Computed values

| Compound | Symmetry | Functional | Remark | Energy of mixing from Sr2AlTaO6 and Ca2AlTaO6 in the Fm-3m structure [meV/atom] |
|---|---|---|---|---|
| SrCaAlTaO$_6$ | F-43m, #216 | HISS+SOC | doubtful: it includes the strain energy of another functional's geometry | 2.960 |